Simulation summary

Si-N bond-breaking reaction in wet etching of silicon nitride by aqueous F⁻ (cluster model Si(NH2)3-NHSi(OH)3), extra explicit waters: 3, etchant: 1 M, mechanism: associative; PBE0-D3(BJ)/SMD//B3LYP-D4 (remark: this method missed its lab check); complexation free energy at 25 °C (reactant complex minus separated reactants): 15.1 kJ mol⁻¹; ΔG‡(TS1) vs. separated reactants (Si–F formation, 25 °C): 52.2 kJ mol⁻¹; free-energy difference at 25 °C (first intermediate, an adduct, minus separated reactants): 38.5 kJ mol⁻¹; G_rel of intermediate 2 (adduct, 25 °C, reference: reactants at infinite separation): 6.1 kJ mol⁻¹; ΔG(TS3, H transfer) vs. separated reactants at 25 °C: 40.6 kJ mol⁻¹; Gibbs free energy of the third intermediate (adduct) relative to the separated reactants at 25 °C: 31.8 kJ mol⁻¹
aqueous Si-Br bond hydrolysis in the halogen-etched Si model cluster SiH2(SiH3)-Br, associative pathway in pure water, 3 extra explicit H2O; DLPNO-CCSD(T)/CBS//B3LYP-D4 plus ωB97M-V/SMD solvation (remark: this method missed its lab check); complexation free energy at 25 °C (reactant complex minus separated reactants): 26.3 kJ mol⁻¹; free energy of the adduct intermediate relative to the isolated reactants at 25 °C: 17.0 kJ mol⁻¹; Gibbs free energy of the product complex relative to the separated reactants at 25 °C: -2.6 kJ mol⁻¹
In–Sb bond cleavage in InCl2(H2O)-SbH2 (a cluster model of InSb) by H3PO4 in aqueous solution, 3 extra explicit H2O, [etchant] = 1 M, incoming ligand coordinates to the metal first; ωB97M-V/SMD//B3LYP-D4 (remark: this method missed its lab check; includes the metal's uptake of water; the metal may hold too few waters); complexation free energy at 25 °C (reactant complex minus separated reactants): 17.9 kJ mol⁻¹; ΔG‡(TS1) vs. separated reactants (In–O formation, 25 °C): 19.4 kJ mol⁻¹; relative Gibbs energy of intermediate 1 (bond intact, new group other than H2O on the metal center, 25 °C, separated reactants = 0): -6.6 kJ mol⁻¹; ΔG(separated reactants → TS2) at 25 °C with 2 H transfers in TS2: 93.4 kJ mol⁻¹; Gibbs free energy change at 25 °C from the separated reactants to the second intermediate, with the bond intact and a new non-water ligand on the metal center: 29.9 kJ mol⁻¹; Gibbs energy ΔG of the In–Sb bond-breaking transition state TS3 at 25 °C referenced to infinitely separated reactants: 41.9 kJ mol⁻¹
aqueous-phase hydrolysis of the Y-O linkage by water in the Y(OH)2(H2O)-OY(OH)2(H2O) cluster representing Y2O3, neat H₂O, hydrolytic route, 3 added explicit H₂O; LC-ωPBE-D3(BJ)/SMD//B3LYP-D4 (remark: this method missed its lab check; includes the metal's uptake of water; the metal may hold too few waters; forms with a further bridge, which can be much lower, were left out); complexation free energy at 25 °C (reactant complex minus separated reactants): -40.4 kJ mol⁻¹; Gibbs free energy of the product complex relative to the separated reactants at 25 °C: -5.3 kJ mol⁻¹
the aqueous cleavage of the Si-O bond of Si(OSiH3)2Cl-OSiH3 (a cluster model of SiO2) by water (helped by H3PO4), 3 further explicit waters, etchant at 1 mol/L, associative path; ωB97M-V/SMD//B3LYP-D4 (remark: this method missed its lab check); complexation free energy at 25 °C (reactant complex minus separated reactants): 35.1 kJ mol⁻¹; ΔG‡(TS1) vs. separated reactants (Si–O formation, 25 °C): 52.0 kJ mol⁻¹; Gibbs free energy of the second transition state (H transfer) relative to the separated reactants at 25 °C: 82.6 kJ mol⁻¹; G_rel of intermediate 2 (adduct, 25 °C, reference: reactants at infinite separation): 62.4 kJ mol⁻¹; Gibbs free energy of the third intermediate (adduct) relative to the separated reactants at 25 °C: 57.7 kJ mol⁻¹; Gibbs free energy of the product complex relative to the separated reactants at 25 °C: 44.6 kJ mol⁻¹
wet chemical oxidation of the In-N bond in InN (cluster model InCl2(H2O)-NH2) by aqueous H2O2, 1 M etchant, +3 explicit H2O, multi-step oxidation; LC-ωPBE-D3(BJ)/SMD//B3LYP-D4 (remark: this method missed its lab check; includes the metal's uptake of water; the metal may hold too few waters); complexation free energy at 25 °C (reactant complex minus separated reactants): 6.5 kJ mol⁻¹; relative Gibbs energy ΔG of the intermediate (bond uncleaved, incoming non-water group bound to the metal, 25 °C, separated reactants as zero): -0.5 kJ mol⁻¹; Gibbs energy of the second transition state relative to the separated reactants (In-O forms, N-O forms, In-N breaks and O-O breaks, 25 °C): 163.8 kJ/mol; Gibbs free energy of the product complex relative to the separated reactants at 25 °C: -82.0 kJ mol⁻¹
aqueous cleavage of the Sn-O bond of Sn(OH)3-OIn(OH)2(H2O) (a cluster model of an oxide of In, Ga, Zn or Sn, such as IGZO or ITO) by HF, 3 extra explicit H2O, [etchant] = 1 M, incoming ligand coordinates to the metal first; LC-ωPBE-D3(BJ)/SMD//B3LYP-D4 (remark: this method missed its lab check; includes the metal's uptake of water; the metal may hold too few waters; forms with a further bridge, which can be much lower, were left out); complexation free energy at 25 °C (reactant complex minus separated reactants): -79.6 kJ mol⁻¹; ΔG‡(TS1) vs. separated reactants (Sn–F formation, 25 °C): -59.7 kJ mol⁻¹; relative Gibbs energy ΔG of the intermediate (bond uncleaved, incoming non-water group bound to the metal, 25 °C, separated reactants as zero): -120.7 kJ mol⁻¹; Gibbs energy at 25 °C of the second transition state, where the tin–oxygen bond breaks, referenced to infinitely separated reactants: -67.5 kJ mol⁻¹; Gibbs free energy of the product complex relative to the separated reactants at 25 °C: -73.6 kJ mol⁻¹
aqueous reaction between HF and SiCl2(OH)-Cl that breaks the Si–Cl bond, extra explicit waters: 3, etchant: 1 M, mechanism: associative; ωB97M-V/C-PCM//B3LYP-D4 (remark: this method missed its lab check); complexation free energy at 25 °C (reactant complex minus separated reactants): 16.3 kJ mol⁻¹; relative Gibbs free energy of TS1 (Si-F bond forming and 2 H transfers, 25 °C, separated reactants set to zero): 49.7 kJ mol⁻¹; free energy of the adduct intermediate relative to the isolated reactants at 25 °C: 7.2 kJ mol⁻¹; Gibbs energy at 25 °C of the second transition state, where the silicon–chlorine bond breaks, referenced to infinitely separated reactants: 9.9 kJ mol⁻¹; Gibbs free energy of the product complex relative to the separated reactants at 25 °C: -21.7 kJ mol⁻¹